First-principles data

## Cl-covered Si(001)-2×1, reaction GeH4(g) + Cl* → GeH3* + HCl(g) (exchange with a surface group; the two bonds swap partners) at a surface Ge atom next to Si, 2.36 nm² supercell
ωB97M-V//r²SCAN+rVV10 results
remark: not checked against measurements
adsorption energy before reaction (negative if bound): -0.16 eV
reaction energy (from the separated reactants to the separated products): 0.02 eV
reaction energy (from the separated reactants to the adsorbed products, before desorption): 0.11 eV

## vanadium–cadmium neutral-atom pair in isolation, lowest-energy state found, separate α and β spatial orbitals
scalar-relativistic r²SCAN results
net number of unpaired spins (2.2 Å apart): 5
net number of unpaired spins (2.4 Å apart): 5
net number of unpaired spins (2.6 Å apart): 5

## the reaction Ir(cyclo[CH2CHCHCHCHCH])(MeCp)* → Ir(MeCp)* + cyclo[CH2CHCHCHCHCH]* on Ir(211)
optB88-vdW//rev-vdW-DF2 results
remark: the same calculation in rev-vdW-DF2 missed its lab check; a pose with a barely broken bond is lower; an earlier saddle may be higher; the top lies below the separated reactants or products
activation barrier from the adsorbed reactant: -0.04 eV

## SiH(OH)-Si + HO$_{2}$⁻ reaction (aqueous Si-Si oxidation, Si(100) modeled as an edge of the H-terminated Si10 cage), with 3 extra water molecules treated explicitly, 1 mol L⁻¹ etchant, oxidation via a multistep mechanism
ωB97M-V/SMD//B3LYP-D4 results
remark: this method missed its lab check; the change with temperature is unreliable
Gibbs energy barrier at 80 °C (largest rise from the reactants or any minimum reached first): 39.3 kJ/mol
log10 of the Eyring rate per bond in s⁻¹ (80 °C, 1 mol/L of etchant): 7.1

## Cu atom inserted into amorphous Sc$_{2}$O$_{3}$, in charge state 0, mean value across supercells
HSE06 on r²SCAN geometries results
remark: not checked against measurements; a learned potential made the glass; charge or spin leaves the guest in some cells
barrier to migrate 10 Å from its lowest site: 1.30 eV

## the reaction CH3OH* → CH3O* + H* on Si-terminated tetragonal MoSi2(112)
harmonic transition-state theory on optB88-vdW//rev-vdW-DF2 results
remark: the same calculation in rev-vdW-DF2 missed its lab check on barriers
log10 of the forward rate constant in s⁻¹ (200 °C): 10.0
log10 of the forward rate constant in s⁻¹ (300 °C): 10.5
log10 of the forward rate constant in s⁻¹ (400 °C): 10.8
log10 of the backward rate constant in s⁻¹ (300 °C, per site at unit coverages): -2.7
log10 of the reaction probability per collision from the gas (300 °C): -0.3

## diamond cubic Si, Al at an interstitial site
DD-RSH-CAM results
remark: a further charge may be stable; a charge may not be stable; a lower state may be missing; this method missed its lab check
highest stable charge: 2 e

## hydrolytic cleavage of Si(CH$_{3}$)$_{2}$(OH)-OSi(OH)$_{3}$ (model cluster for low-k SiOCH) at its Si–O bond with the aid of H$_{3}$PO$_{4}$ in aqueous medium, 3 additional explicit water molecules, 1 M etchant, associative mechanism
LC-ωPBE-D3(BJ)/SMD//B3LYP-D4 results
remark: this method missed its lab check; the change with temperature is unreliable
log10 of the Eyring rate per bond in s⁻¹ (80 °C, 1 mol/L of etchant): -4.4
log10 of the Eyring rate per bond in s⁻¹ (160 °C, 1 mol/L of etchant): -3.2